Simulation summary

- ZnTe, Ag interstitial: r2SCAN+rVV10 Bader charge on Ag for defect charge state q = +1 0.22 e